Relaxed structures from a DFT study of a Si dangling bond (backed by two C and one O) near the interface of SiO2 on 3C-SiC(001)

They can include metastable forms and reference structures, such as a clean host or a free molecule. Learned potentials proposed many of the starting structures, and made any amorphous part.

A periodic cell (C156H7O146Si230, charge +1), relaxed in HSE06:
539
Lattice="11.1075 11.1075 0 -11.1075 11.1075 0 -0.1106 0.0159 25.7535" pbc="T T T"
O -0.939 1.254 0.015
O -1.639 7.995 0.039
O -6.163 9.192 0.045
O 4.94 9.194 0.045
O 0.636 10.064 0.026
O -7.662 11.37 0.025
O 3.443 11.373 0.025
O -0.941 12.364 0.015
O -1.64 19.099 0.037
O 0.637 21.166 0.027
Si 0.574 4.376 0.506
Si 3.506 5.711 0.507
Si 0.575 15.484 0.508
Si 3.509 16.818 0.509
Si -3.212 4.885 0.575
Si -5.332 7.922 0.616
Si 5.772 7.926 0.62
Si -2.502 9.248 0.615
Si 8.607 9.247 0.612
Si -3.216 15.992 0.572
Si -8.394 12.661 0.685
Si 2.715 12.665 0.688
Si -1.721 2.439 0.842
Si 1.476 8.862 0.77
Si -0.121 11.217 0.845
Si 10.988 11.214 0.844
Si -4.437 12.111 0.779
Si 6.669 12.107 0.78
Si -1.721 13.548 0.842
Si -5.95 14.464 0.848
Si 5.16 14.462 0.85
Si 1.482 19.972 0.777
Si -0.875 6.851 0.854
Si -6.911 10.288 0.924
Si 4.192 10.29 0.923
Si -0.875 17.958 0.853
C 2.07 5.063 1.577
C -6.497 6.836 1.628
C 4.608 6.837 1.628
C 2.071 16.171 1.577
C -3.907 8.563 1.687
C 7.2 8.566 1.687
C -0.459 3.427 1.784
C -2.187 5.934 1.784
C 0.399 7.758 1.833
C -1.404 10.262 1.798
C 9.704 10.26 1.797
C -9.838 12.045 1.785
C 1.268 12.048 1.785
C -7.286 13.63 1.839
C 3.823 13.63 1.843
C -0.459 14.536 1.785
C -4.634 15.405 1.752
C 6.475 15.404 1.753
C -2.188 17.042 1.782
C 0.4 18.865 1.832
C -8.237 9.441 1.884
C 2.867 9.439 1.878
C -5.601 11.152 1.899
C 5.504 11.152 1.9
C -3.063 12.793 1.873
C 8.044 12.79 1.872
Si 2.919 3.84 2.808
Si -5.576 5.584 2.779
Si 5.53 5.585 2.778
Si 1.27 6.401 2.79
Si -3.074 7.25 2.813
Si -7.349 8.092 2.828
Si 3.755 8.092 2.826
Si 2.919 14.948 2.809
Si 1.271 17.507 2.79
Si -3.075 18.358 2.811
Si 0.418 2.192 2.877
Si -1.318 4.692 2.887
Si -0.511 8.999 2.905
Si -4.726 9.832 2.872
Si 6.379 9.833 2.872
Si -9.039 10.741 2.935
Si 2.065 10.74 2.932
Si -2.228 11.516 2.918
Si 8.879 11.514 2.917
Si 0.417 13.301 2.878
Si -3.857 14.125 2.913
Si 7.251 14.123 2.913
Si -1.319 15.8 2.886
Si -0.51 20.106 2.904
Si -6.451 12.405 2.967
Si 4.655 12.405 2.969
C -0.894 1.299 3.947
C 4.226 4.722 3.883
C -0.022 5.568 3.925
C -4.34 6.43 3.926
C 2.516 7.237 3.93
C -1.793 8.11 3.94
C -6.04 8.958 3.921
C 5.065 8.957 3.921
C -0.895 12.408 3.949
C 4.226 15.829 3.883
C -0.022 16.675 3.924
C -4.341 17.538 3.925
C 2.517 18.343 3.93
C -1.793 19.216 3.939
C 1.674 3.029 3.971
C -2.587 3.86 3.993
C 0.775 9.865 3.98
C -3.48 10.666 4.004
C 7.627 10.664 4.004
C -7.747 11.559 4.019
C 3.358 11.557 4.018
C -5.16 13.282 3.998
C 5.947 13.28 3.998
C 1.673 14.136 3.972
C -2.588 14.969 3.993
C 0.776 20.971 3.979
Si 0.815 4.299 5.041
Si -3.469 5.154 5.03
Si 3.377 5.981 5.013
Si -0.902 6.843 5.014
Si -5.186 7.698 5.026
Si 5.92 7.697 5.025
Si 1.652 8.546 5.016
Si -6.885 10.247 5.04
Si 4.219 10.246 5.04
Si -6.036 14.565 5.029
Si 5.07 14.565 5.03
Si 0.814 15.406 5.042
Si -3.469 16.262 5.03
Si 3.377 17.088 5.014
Si -0.902 17.949 5.013
Si 1.654 19.653 5.015
Si -1.741 2.573 5.052
Si -2.623 9.388 5.057
Si 8.485 9.387 5.054
Si -0.061 11.138 5.059
Si 11.049 11.138 5.057
Si -4.321 11.973 5.063
Si 6.786 11.971 5.062
Si -8.594 12.852 5.068
Si 2.51 12.851 5.069
Si -1.742 13.682 5.054
C -0.464 3.439 6.139
C 2.096 5.146 6.125
C -2.182 6 6.122
C -6.466 6.846 6.115
C 4.642 6.847 6.117
C 0.373 7.701 6.108
C -3.905 8.542 6.138
C 7.201 8.541 6.138
C -8.176 9.402 6.119
C 2.93 9.402 6.121
C -1.335 10.26 6.129
C 9.772 10.258 6.127
C -5.608 11.112 6.138
C 5.497 11.11 6.138
C -9.881 11.99 6.144
C 1.225 11.99 6.146
C -3.029 12.827 6.135
C 8.078 12.824 6.131
C -7.308 13.704 6.138
C 3.797 13.703 6.138
C -0.466 14.547 6.142
C -4.752 15.412 6.119
C 6.354 15.411 6.117
C 2.095 16.253 6.126
C -2.182 17.107 6.124
C 0.373 18.808 6.107
Si 0.381 2.159 7.229
Si 2.94 3.869 7.217
Si -1.329 4.721 7.214
Si 5.496 5.574 7.202
Si 1.23 6.428 7.199
Si -3.035 7.274 7.22
Si -7.323 8.127 7.203
Si 3.78 8.125 7.204
Si -0.472 8.984 7.203
Si -4.747 9.832 7.22
Si 6.358 9.831 7.217
Si -9.027 10.697 7.21
Si 2.074 10.694 7.213
Si -2.181 11.541 7.212
Si 8.928 11.54 7.206
Si -6.458 12.406 7.214
Si 4.646 12.405 7.212
Si 0.377 13.264 7.234
Si -3.892 14.119 7.197
Si 7.215 14.119 7.191
Si 2.938 14.976 7.218
Si -1.33 15.827 7.217
Si 5.497 16.683 7.201
Si 1.231 17.535 7.2
Si -3.035 18.381 7.218
Si -0.469 20.092 7.199
C -0.906 1.282 8.3
C 1.662 3.021 8.318
C -2.615 3.852 8.291
C 4.218 4.728 8.296
C -0.043 5.581 8.304
C -4.331 6.413 8.293
C 2.493 7.291 8.296
C -1.738 8.136 8.303
C -6.043 8.983 8.299
C 5.063 8.983 8.302
C 0.794 9.841 8.305
C -3.449 10.685 8.3
C 7.659 10.683 8.297
C -7.752 11.557 8.307
C 3.352 11.556 8.309
C -0.908 12.391 8.307
C -5.162 13.263 8.287
C 5.943 13.261 8.281
C 1.659 14.127 8.322
C -2.614 14.963 8.302
C 4.216 15.834 8.293
C -0.045 16.689 8.309
C -4.329 17.521 8.298
C 2.493 18.398 8.293
C -1.737 19.243 8.303
C 0.796 20.948 8.3
Si -1.758 2.565 9.37
Si 0.803 4.304 9.398
Si -3.478 5.13 9.369
Si 3.34 6.007 9.366
Si -0.885 6.866 9.4
Si -5.183 7.697 9.37
Si 5.916 7.691 9.366
Si 1.635 8.565 9.398
Si -2.58 9.416 9.396
Si 8.533 9.419 9.386
Si -6.897 10.269 9.38
Si 4.197 10.266 9.379
Si -0.066 11.11 9.405
Si 11.053 11.116 9.393
Si -4.294 11.977 9.363
Si 6.815 11.981 9.35
Si -8.597 12.848 9.4
Si 2.504 12.845 9.405
Si -1.762 13.666 9.384
Si -6.023 14.547 9.361
Si 5.084 14.549 9.356
Si 0.802 15.41 9.403
Si -3.481 16.236 9.376
Si 3.343 17.117 9.365
Si -0.878 17.977 9.398
Si 1.645 19.676 9.392
C -2.185 5.985 10.424
C -6.495 6.85 10.443
C -3.866 8.538 10.427
C 7.244 8.54 10.431
C -5.584 11.135 10.414
C 5.522 11.141 10.407
C -2.176 17.102 10.441
C -0.488 3.414 10.456
C 2.072 5.193 10.488
C 4.612 6.85 10.451
C 0.384 7.74 10.539
C -8.202 9.418 10.486
C 2.9 9.417 10.494
C 9.798 10.264 10.544
C -9.908 11.983 10.477
C 1.194 11.981 10.484
C -3.015 12.8 10.49
C 8.091 12.804 10.477
C -7.289 13.726 10.463
C 3.818 13.726 10.459
C -0.49 14.523 10.466
C -4.754 15.371 10.479
C 6.352 15.367 10.47
C 2.071 16.303 10.486
C 0.385 18.85 10.537
C -1.314 10.262 10.551
Si 6.349 9.829 11.419
Si 2.949 3.922 11.538
Si -1.364 4.696 11.494
Si 5.463 5.566 11.512
Si -3.018 7.25 11.512
Si -7.341 8.12 11.547
Si -4.724 9.834 11.45
Si -6.415 12.419 11.496
Si 4.688 12.425 11.492
Si 2.952 15.034 11.533
Si -1.36 15.798 11.508
Si 5.472 16.681 11.507
Si -3.044 18.342 11.502
Si 0.362 2.16 11.571
Si 1.214 6.456 11.635
Si 3.75 8.114 11.553
Si -9.042 10.732 11.558
Si 2.046 10.725 11.571
Si 8.964 11.572 11.616
Si 0.354 13.26 11.583
Si -3.878 14.061 11.56
Si 7.231 14.069 11.55
Si 1.223 17.567 11.635
Si -0.467 8.994 11.693
Si -2.169 11.543 11.652
Si -0.425 20.127 11.673
C -4.342 6.417 12.524
C -6.011 9.005 12.486
C 5.096 9.007 12.49
C -7.712 11.599 12.525
C 3.395 11.602 12.517
C -4.345 17.528 12.541
C 1.693 3.026 12.56
C -2.638 3.851 12.605
C -0.122 5.544 12.578
C -3.487 10.619 12.617
C 7.621 10.657 12.591
C 1.696 14.136 12.552
C -2.638 14.96 12.616
C -0.118 16.659 12.588
C 4.205 4.771 12.685
C -1.761 8.044 12.722
C -5.13 13.203 12.681
C 5.982 13.203 12.678
C 4.206 15.879 12.675
C -0.928 1.34 12.813
C 2.499 7.292 12.827
C 0.801 9.926 12.827
C -0.927 12.445 12.832
C 2.501 18.402 12.816
C -1.7 19.185 12.78
C 0.816 21.037 12.803
Si 5.952 7.75 13.528
Si -5.123 7.761 13.525
Si 8.223 9.224 13.493
Si -6.865 10.287 13.503
Si 4.232 10.3 13.498
Si 0.771 4.27 13.579
Si -3.623 5.084 13.599
Si -8.452 12.927 13.597
Si 2.666 12.939 13.589
Si 5.082 14.549 13.647
Si 0.786 15.373 13.582
Si -3.624 16.177 13.613
Si -2.748 9.28 13.735
Si -4.48 11.73 13.72
Si 6.615 11.751 13.73
Si -6.03 14.535 13.652
Si -1.686 2.806 13.823
Si -1.158 6.562 13.757
Si -1.681 13.909 13.838
Si -1.134 17.636 13.803
Si 0.19 0.265 13.931
Si 3.604 6.136 13.898
Si 1.857 8.771 13.87
Si 3.616 17.253 13.885
Si 1.864 19.876 13.852
Si 0.198 11.386 13.963
O -0.369 3.516 14.437
O -2.478 5.852 14.441
O -6.232 7.04 14.411
O 4.866 7.045 14.438
O -4.014 8.504 14.447
O 7.119 8.534 14.426
O -7.938 9.544 14.425
O 3.179 9.545 14.421
O -5.783 11.036 14.408
O 5.328 11.032 14.407
O -7.259 13.731 14.418
O 3.862 13.735 14.412
O -0.36 14.631 14.436
O -4.836 15.394 14.419
O 6.28 15.392 14.412
O -2.492 16.98 14.449
H 1.701 4.909 14.469
O -9.582 12.165 14.47
O 1.553 12.177 14.466
H 1.719 16.007 14.47
H -1.894 9.785 14.797
O 7.553 11.669 15.043
O -0.249 6.596 15.079
O -3.583 11.736 15.056
O -0.237 17.644 15.127
O -2.567 2.762 15.203
O -2.552 13.914 15.225
O 1.186 8.582 15.322
O 1.133 19.686 15.276
O 3.224 5.692 15.411
O 10.583 11.08 15.385
O 3.215 16.825 15.399
O -0.435 11.175 15.457
Si 0.445 7.483 16.214
Si -3.212 12.793 16.2
Si 7.897 12.752 16.189
Si 0.456 18.59 16.221
Si -0.558 0.685 16.88
O 0.231 2.092 16.904
O 2.053 4.037 16.908
Si 2.644 5.535 16.904
H -5.164 9.557 16.945
Si -0.546 11.865 16.931
O 2.071 15.189 16.928
Si 2.674 16.68 16.906
H 5.756 9.547 17.023
O 6.58 13.142 17.019
O -4.532 13.178 17.032
O 0.221 13.283 16.973
O 1.453 6.608 17.108
O 1.496 17.771 17.126
O -0.661 19.253 17.135
O -0.643 8.152 17.153
O 8.993 12.128 17.167
O -2.114 12.177 17.185
Si 1.148 3.06 17.809
O -5.146 9.547 17.902
Si 1.188 14.214 17.851
O 5.972 9.593 17.953
O -5.362 15.388 17.973
O 5.752 15.359 17.976
O 3.689 5.801 18.103
O -0.049 10.909 18.127
O 3.734 16.937 18.09
O -0.056 21.96 18.086
O -4.998 6.9 18.191
O 6.03 6.942 18.186
O -2.845 8.316 18.42
Si 6.106 13.846 18.407
Si -5.023 13.872 18.411
O -2.867 19.386 18.397
Si 5.209 5.641 18.648
Si -1.329 7.861 18.583
O -8.961 13.16 18.578
O 2.195 13.181 18.575
Si 5.246 16.736 18.645
Si -1.344 18.951 18.567
Si -4.427 8.332 18.682
Si 6.666 8.339 18.698
O 0.267 4.026 18.767
O 0.353 15.179 18.845
O -1.272 6.27 18.893
O -1.269 17.361 18.87
O 4.815 13.126 19.109
O -6.329 13.155 19.091
O -3.745 13.89 19.396
O 7.405 13.872 19.368
Si -0.504 10.458 19.619
O -0.579 19.912 19.643
Si -0.503 21.544 19.596
Si -0.55 5.063 19.698
O -0.563 8.824 19.657
Si -7.833 13.283 19.717
Si 3.309 13.276 19.73
Si -0.549 16.185 19.723
O -2.005 10.976 19.892
O 9.107 10.963 19.873
O -5.672 16.606 20.242
O 5.44 16.595 20.243
O 3.104 3.645 20.342
O -4.663 8.562 20.267
O 6.478 8.558 20.29
O -1.64 4.132 20.448
O 3.155 14.745 20.358
O -1.64 15.226 20.428
Si -2.922 3.182 20.725
O 0.433 5.871 20.7
O -10.654 11.158 20.68
O 0.446 11.174 20.711
Si -2.933 14.302 20.733
O 0.366 17.031 20.753
O 2.057 8.198 20.875
O -4.443 11.114 20.895
O 6.674 11.112 20.893
O -8.26 12.27 20.907
O 2.858 12.264 20.911
O 2.037 19.321 20.888
O -6.802 9.723 21.13
O 4.317 9.708 21.127
Si -2.86 11.372 21.194
Si 8.26 11.361 21.183
Si -5.2 9.715 21.268
Si 5.918 9.714 21.277
Si 1.554 6.745 21.44
O 2.917 5.888 21.484
O -2.559 12.932 21.51
O 8.573 12.918 21.496
O 2.88 16.997 21.461
Si 1.53 17.874 21.46
O -3.926 4.006 21.654
Si -9.527 11.656 21.736
Si 1.593 11.656 21.747
O -3.899 15.166 21.667
Si -5.191 16.105 21.703
Si 5.925 16.1 21.704
Si 3.205 4.344 21.787
Si 3.206 15.467 21.793
Si -8.103 9.12 21.862
Si 3.012 9.109 21.858
O -2.402 10.391 22.423
O 8.717 10.373 22.408
O -6.409 15.267 22.353
O 4.691 15.317 22.389
O -8.967 10.341 22.468
O 2.151 10.331 22.464
O -4.773 6.233 22.614
O -4.828 17.347 22.632
O 2.138 3.819 22.85
O -4.776 9.454 22.817
O 6.334 9.467 22.829
O 2.133 14.933 22.846
O 0.999 1.558 22.89
O 1.021 12.66 22.908
O 1.125 6.974 22.997
O 1.127 18.101 23.023
O -7.659 8.178 23.1
O 3.443 8.172 23.104
O -2.908 18.897 23.348
O -2.895 7.799 23.355
Si -3.246 9.386 23.38
Si 7.868 9.381 23.377
Si 1.451 2.795 23.865
Si -3.988 6.729 23.911
Si 1.461 13.908 23.871
Si -4.006 17.833 23.91
Si 2.36 7.352 23.979
Si 2.374 18.469 23.989
O 2.979 6.094 24.736
O 2.986 17.202 24.736
O 0.396 3.585 24.818
O 0.399 14.69 24.822
O -3.394 5.581 24.857
O -5.04 7.356 24.942
O 6.067 7.362 24.949
O -3.04 9.868 24.912
O 8.082 9.869 24.905
O -3.408 16.682 24.851
O -8.66 13.47 25.048
O 2.461 13.486 25.056
O 1.919 8.212 25.218
O 1.956 19.331 25.235
H -4.042 11.346 25.442
H 7.06 11.335 25.447
O -2.599 3.559 25.732
O 4.335 4.505 25.745
O -0.227 5.768 25.718
O -5.339 13.328 25.742
O 5.769 13.325 25.743
O -2.598 14.669 25.731
O 4.338 15.612 25.748
O -0.225 16.875 25.718
